Crystal & Symmetry & measured & Theory & Remark & Result \\
\hline
CdCl2-type CoCl2 & R-3m & - & PBE+D3 & D3 may have made this false & static dielectric constant 9.4 \\
pyrophanite (MnTiO$_3$) & No. 148 & - & revPBE & - & highest vibrational frequency at Γ including longitudinal-transverse optical splitting 657 cm⁻¹ \\
A15 Nb3Pb & Pm-3n & - & BLYP & - & net magnetization 0.00 μ_B/atom \\
cubic CsPbCl$_3$ & - & bulk modulus 20.5 GPa (cubic perovskite, single crystal, 323 K, adiabatic, Hill average from single-crystal elastic constants, ultrasonic pulse) & vdW-DF-cx & - & bulk modulus B$_0$ 24 GPa \\
C15 LuFe2 & Fd-3m & - & MS2 & - & average volume per atom 14.6 Å³/atom \\
CaTaO$_2$N & No. 26 & - & r2SCAN & - & unit-cell edge length a 7.790 Å; unit-cell edge length b 5.556 Å; c lattice constant 5.665 Å \\
LaVO$_4$ & No. 14 & - & B3LYP & the highest of several in any direction & longitudinal optical phonon frequency at the Γ point 946 cm⁻¹ \\
AuCu3-type UAl$_3$ & - & formation enthalpy -114.3 kJ/mol, or -0.2962 eV/atom & BLYP & - & formation energy from the elements -0.26 eV atom⁻¹ \\